crystal; symmetry; case; functional; remark; total (electronic + ionic) dielectric constant; observed
ZnCu2SiS2Se2; C2; -; GGA-PBEsol; doubtful; 11.2; -
ordered Cs0.5K0.5SbO2; C2; -; GGA-PBEsol; -; 9.4; -
Y2TeSeF2; C2/m; ε_biax = +0.5% in the (010) plane; r²SCAN; doubtful; 18.4; -
FrTl2NbS4; I-42m; -; GGA-PBEsol; -; 15.0; -
Mg2SiO4; Cmc21; at 20 GPa; r²SCAN; -; 11.1; Mg2SiO4 (olivine, Pnma) at ambient pressure: static permittivity 6
Ga2ZnSTe2Se; P1; ε_biax = +0.8% in the (100) plane; GGA-PBEsol; doubtful; 12.3; -
OsRb2O2F4; C2/m; applied [010]–[100] shear of +2.25%; GGA-PBEsol; doubtful; 8.6; -
scheelite-type VLuO4; -; (110)-plane biaxial strain: +1%, cell clamped out of plane; GGA-PBEsol; -; 17.6; -
AlZnBO4; I-4; -; r²SCAN; -; 6.7; -
Al4CO4; Cmc21; ε_biax = +1% in the (001) plane; GGA-PBEsol; -; 6.4; -
Mg2AlGa3O8; R-3m; -; GGA-PBEsol; -; 9.8; -
α-Bi2O3; P21/c; (001)-plane biaxial strain: +1.6%, cell clamped out of plane; r²SCAN; -; 31.4; unstrained Bi2O3 (P21/c): static permittivity 18.2 (298 K, at 2 MHz)